Simulation summary

Q: What does r2SCAN meta-GGA give for a (100) slab of CaBe2Ge2-type YIr2Si2 (YIr2Si2-terminated, with YIr2Si2 beneath)?
A: The isotropic surface stress f (tensile positive) is 2.4 N/m.

Task: estimate the r2SCAN+rVV10 result for a (10-2) slab of Rb3SmP2S8 (space group P21) (S-terminated, with 2 S beneath) (remark: 4f levels left out).
Answer: isotropic surface stress f (tensile positive) 0.3 N/m

Q: What does r2SCAN meta-GGA give for the (103) surface of TaNb2Mn3 (space group P4/mmm) (ending in TaNb2Mn3 over TaNb2Mn3)?
A: The isotropic surface stress f (tensile positive) is 3.9 N/m.

Task: estimate the r2SCAN meta-GGA result for a (10-14) slab of Sr2RhRuO6 (space group R-3) (terminated by half a plane of O, with half a plane of O and Sr2RhRuO2 beneath).
Answer: isotropic surface stress f (tensile positive) -1.4 N/m

Task: estimate the r2SCAN meta-GGA result for the (10-12) surface of LaPd2In (space group P63/mmc) (ending in Pd over LaPd).
Answer: isotropic surface stress f (tensile positive) 0.7 N/m

Task: estimate the r2SCAN meta-GGA result for a (010) slab of CoAsS (space group Pmn21) (S-terminated, with Co beneath).
Answer: isotropic surface stress f (tensile positive) 1.0 N/m

Task: estimate the r2SCAN meta-GGA result for a (100) slab of LaPtGa (space group Pnma) (La-terminated, with Ga beneath).
Answer: isotropic surface stress f (tensile positive) 1.3 N/m

Q: What does r2SCAN meta-GGA give for the (11-1) surface of Hf5S8 (space group C2/m) (ending in 2 S over 2 Hf)?
A: The isotropic surface stress f (tensile positive) is 0.5 N/m.